First-principles data

[GGA-PBEsol] polar orthorhombic (Pca21) ZrO2 with Y on 6.25% of the cation sites and Cl on 3.12% of the anion sites, zero external stress, random alloy modelled by one Zr30Y2O62Cl2 SQS (remark: not checked against measurements): bulk modulus (Voigt–Reuss–Hill average) = 189 GPa, polycrystalline shear modulus in the Hill approximation = 95 GPa
[r²SCAN] an extra Sc atom in organosilicate glass (SiCOH) with one methyl group to three Si, charge +1, mean over cells (remark: the glass is a bond-switching model; a saddle is unconfirmed): QTAIM charge of Sc at the transition state of migration = 1.72 e, saddle-point net spin moment for migration = 0.0 μ_B, nearest-neighbor distance of Sc at the transition state of migration = 1.87 Å, distortion energy of the amorphous matrix at the saddle point for migration = 5.90 eV